First-principles data

Formula & Symmetry & Theory & Atomic volume [Å³ per atom] \\
\hline
RbLiCd3O4 & Cm & MACE-MPA-0+D3(BJ) (machine-learned potential) & 15.8 \\